Calculated properties

compound & system & theory & remark & result \\
\hline
bare Ti(0001) & N atom (in C5H14NSi; bonded to 2 C and Si, and to Ti of the surface) of reacted SiMe3(NMe2) (split into C5H14NSi (on Ti) and H (on Ti)), coverage 0.84 per nm² & r2SCAN+rVV10 & other products may be lower & shortest N–C bond length 1.48 angstrom; largest bonded N–C distance 1.50 angstrom; d_N-Si 1.81 angstrom; interatomic distance of the N-Ti bond (adsorbate to substrate) 2.17 angstrom; vertical offset Δz from the highest non-H atom of the pre-adsorption surface 2.5 angstrom \\
hydroxylated wurtzite ZnO(0001) (5.6 bridging OH/nm²) & N atom (bonded to 2 C and Si, and to Zn of the surface) of intact adsorbed SiMe3(NMe2), adsorbed at a surface density of 0.92 × 10¹⁴ per cm² & r2SCAN+rVV10 & the slab has an unscreened polarization field; a bond of the surface opens & shortest N–C bond length 1.48 angstrom; largest bonded N–C distance 1.49 angstrom; d_N-Si 1.80 angstrom; interatomic distance of the N-Zn bond (adsorbate to substrate) 2.22 angstrom; vertical offset Δz from the highest non-H atom of the pre-adsorption surface 1.1 angstrom \\